rhombohedral CHfNNb(11-20) slab (space group R3m), slab thickness = 7.9 Å
functional: PBEsol
average nearest-neighbor distance: 2.115 Å
extent of the slab's atomic coordinates along the surface normal: 6.338 Å
minimum nearest-neighbour distance: 2.060 Å